First-principles data

Mg₂ZnS₃ in Immm, silver substitutional on zinc (Ag_{Zn}), 1 of 5 replaced
functional: revPBE+D3
remark: doubtful: it includes the strain energy of another functional's geometry
substitution energy: 1.3 eV

NaNbS₂ in P6₃/mmc
functional: HSE06@PBE
theoretical smallest direct gap: 1.834 eV

Al4PAs2Sb in Pm
functional: PBEsol
lattice constant a: 6.658 Å
lattice constant b: 4.050 Å
lattice constant c: 7.028 Å

PbFI, sheet, under +1.5% of biaxial strain in its plane
functional: HSE06
theoretical widest gap near the Fermi level: 3.154 eV
theoretical gap between filled and empty levels: 3.154 eV

ordered In₀.₅Al₀.₅N in I4̄2d, (110)-oriented surface, 5.0 Å slab
functional: HSE06@PBE
theoretical band gap: 1.8 eV
expt.: In0.5Al0.5N (alloy, wurtzite, P63mc): optical gap 2.56 eV (film, sputtered on sapphire, degenerate n-type 10^20-10^21 cm-3, Burstein-Moss shifted)

β-trisilicon tetranitride, (0001)-oriented surface, 7.3 Å slab
functional: PBEsol
ionization energy: 5.8 eV

InAlPSb in P3m1
functional: PBE
lattice constant a: 4.248 Å
lattice constant c: 7.119 Å
density: 4.396 g/cm³
mean distance to the nearest neighbour: 2.581 Å
mean distance from Sb to its 4 nearest neighbours: 2.729 Å

PtSeS in P3m1
functional: vdW-DF-cx
density of states within about 0.4 eV of the Fermi level: 0.133 states/eV per atom

thorium orthogermanate in I4₁/a, (001)-oriented surface, 5.7 Å slab
functional: LDA
electron affinity: 3.2 eV

skutterudite cobalt triantimonide, neutral vacancy on the antimony sublattice (V_{Sb}), 32 atoms per supercell
functional: mBJ
net spin moment of the cell: 1 μB
largest spin moment on one atom: 0.814 μB

MnP-type rhodium monogermanide, neutral antisite rhodium on the germanium sublattice (Rh_{Ge}), 32-atom supercell, Ge-rich conditions
functional: PET-OMat-S (machine-learned potential)
formation energy: 3.5 eV

CrMoN2 in P63/mmc
functional: PBE
remark: doubtful
formation energy: -0.4 eV per atom

Li₂BaCaH₆ in Fm3̄m
functional: PBEsol
hole mass (harmonic mean over directions): 0.288 m_e
shear modulus (Hill average): 48.76 GPa
Young's modulus (Hill average): 107.8 GPa
highest zone-centre vibration of the computed cell: 1185 cm⁻¹
Poisson's ratio (Hill average): 0.106
longitudinal speed of sound in a polycrystal: 6.044 km/s

trigonal elemental selenium in P3₂21, substitutional arsenic (As_{Se}), 1 of 27 replaced
functional: rev-vdW-DF2
remark: doubtful: it includes the strain energy of another functional's geometry
substitution energy: 0.2 eV

In₂GaAlN₄ in Pm, neutral vacancy on the gallium sublattice (V_{Ga}), 32 atoms per supercell
functional: r2SCAN+D4
net spin moment of the cell: 3 μB
largest spin moment on one atom: 0.522 μB

CaLa2RuO6 in R-3
functional: r²SCAN
theoretical widest gap near the Fermi level: 1.612 eV
theoretical gap between filled and empty levels: 0.684 eV